## AlB2N3 (space group Fmm2, no. 42), at 1.5 GPa
rev-vdW-DF2 results
electron band mass: 0.47 m₀

## Pb5Sn2S5Se2 (space group R3m, no. 160), +3% biaxial strain in the (10-10) plane
DFT-LDA results
elastic strain energy: 12.52 meV per atom
direction-averaged in-plane stress σip (positive for tension): 2.409 GPa

## GeAs2STe3, two-dimensional (2D) nanosheet
DFT (PBE) results
computed lowest direct band-gap energy E_dir: 0.232 eV

## BiPSeTe2 (space group R3m, no. 160)
PET-OMat-S+D3(BJ) (machine-learned potential) results
remark: without LO-TO splitting
highest phonon wavenumber at q = 0 (without LO–TO splitting): 292 cm^-1

## spinel Co2SiO4, +2.4% biaxial strain in the (110) plane, other dimensions held
PET-OMat-S (machine-learned potential) results
elastic strain energy: 14.15 meV per atom
direction-averaged in-plane stress σip (positive for tension): 9.096 GPa

## Ru2PtNi (space group P4mm, no. 99), +2.4% biaxial strain in the (001) plane
DFT (PBE) results
mean atomic volume: 13.9 Å3/atom

## chalcopyrite ZnGeP2, +0.5% uniaxial strain along [001]
optB88-vdW results
hole conductivity effective mass (directional harmonic mean): 0.179 m₀
observed: unstrained ZnGeP2 (I-42d): hole mass = 0.5 m_e (260 to 430 K, transport)

## MgLiP (space group P-62m, no. 189)
r2SCAN meta-GGA results
hole conductivity effective mass (directional harmonic mean): 0.375 m₀